rVV10 predicts that Ag2N2C2SO (Pm, monoclinic) has a compression modulus of 17 GPa.
DFT (PBEsol) gives Ti2GeSi (Pmma, orthorhombic) a compression modulus of 117 GPa.
DFT (PBEsol) gives K2MgGeSeS3 (Cm, monoclinic) a compression modulus of 27 GPa.
PET-MAD-S 1.6 (machine-learned potential) predicts that CsNa4H5 (C2/m) has a compression modulus of 14 GPa.
DFT (PBEsol) predicts that TaNb3AsP3 (Cm, monoclinic) has a compression modulus of 200 GPa.
HSE06+D3(BJ) gives PdGeSe4 (P2/m) a compression modulus of 44 GPa.
HSE06 hybrid DFT gives Sc6As2PSe3 (C2/m, monoclinic) a compression modulus of 95 GPa.
PET-OMat-S+D3(BJ) (machine-learned potential) predicts that Mg3Cd2ZnTe6 (P3m1) has a compression modulus of 40 GPa.
DFT (PBEsol) predicts that Zr5MoN6 (P-6m2, hexagonal) has a compression modulus of 276 GPa.
MACE-MPA-0 (machine-learned potential) gives LaTiAs2 (R-3m, rhombohedral) a compression modulus of 83 GPa.
DFT (PBEsol) gives CdTe (cadmium(II) telluride) (P6_3/mmc, hexagonal) a compression modulus of 56 GPa. Experimentally, CdTe (4-coordinated) has a bulk modulus of 42 GPa.
DFT (PBEsol) gives CaRhSi3 (I4mm, tetragonal) a compression modulus of 112 GPa.
SevenNet-l3i5 (machine-learned potential) gives Mn2GeTe4 (I-42m, tetragonal) (remark: doubtful: it relaxed to a cell whose proportions differ from the given one's by over 8%) a compression modulus of 20 GPa.
PET-MAD-S 1.6 (machine-learned potential) gives Mo5Pt3 (Cmmm, orthorhombic) a compression modulus of 260 GPa.
DFT (PBEsol) gives Cs4MoWO4S4 (C2, monoclinic) a compression modulus of 13 GPa.
DFT (PBEsol) gives In2NbVO8 (P2, monoclinic) a compression modulus of 171 GPa.